We ran r2SCAN meta-GGA on RbNa3Cu2P2 in Pm and found that its distance to the next valence band is 0.00 eV.
We ran HSE06 hybrid DFT on CsScV₂O₇ in C2, no. 5 and found that its calculated band gap is 5.0 eV.
We ran r2SCAN meta-GGA on Zr3Zn3C in Fd-3m and found that its states at the Fermi level is 0.70 per eV per atom.
We ran r2SCAN meta-GGA on Sr₃Rh₇Ga₂ in R3̄m, no. 166 and found that its permittivity at 633 nm (ε1) is -12 and its permittivity at 633 nm (ε2) is 22.
When Y₂Pt₄AgAl₃ in P4̄m2, no. 115 is calculated with r2SCAN meta-GGA, the nearest neighbours (Pt–Al) is 2.42 Å, the nearest neighbours (Pt–Ag) is 2.71 Å and the nearest neighbours (Y–Pt) is 3.02 Å.
When Bi₂MgTiO₆ in P4mm, no. 99 is calculated with r²SCAN with spin–orbit coupling, the valence spin splitting is 3 meV, the valence spin splitting coefficient α is 0.10 eV Å, the conduction spin splitting is 14 meV and the conduction spin splitting coefficient α is 0.40 eV Å.
We ran r2SCAN meta-GGA on Pd₄PtAu₃ in I4/mmm, no. 139 and found that its electrons per atom (filled shells, Pd 4d) is 9.3, its band centre from the Fermi level (filled shells, Pd 4d) is -2.26 eV, its electrons per atom (filled shells, Pt 5d) is 9.0, its band centre from the Fermi level (filled shells, Pt 5d) is -2.67 eV, its electrons per atom (filled shells, Au 5d) is 9.7 and its band centre from the Fermi level (filled shells, Au 5d) is -4.04 eV.
We ran r2SCAN meta-GGA on HfZr₂Au in P4mm, no. 99 and found that its formation energy is -0.3 eV/atom.
When Sr3MgMn2O7 in Pmm2 is calculated with r²SCAN+U, the mean Bader basin volume (Sr) is 16.5 Å³, the mean Bader basin volume (Mg) is 4.8 Å³, the mean Bader basin volume (Mn) is 8.3 Å³ and the mean Bader basin volume (O) is 14.2 Å³.
We ran r²SCAN+U on Ca₂CoWO₆ in C2/m, no. 12 and found that its energy above hull is 26 meV/atom and its density is 5.92 g/cm³.
We ran r2SCAN meta-GGA on AgBiVO₅ in P1̄, no. 2 and found that its field gradient Vzz (V) is -1.80 ×10²¹ V/m², its field gradient's asymmetry (V) is 0.44, its quadrupole coupling size (V) is 2.26 MHz and its highest NQR line (V) is 0.475 MHz.
We ran HSE06 hybrid DFT on CaSn2O2(PO4)2 in Fddd and found that its calculated band gap is 4.4 eV.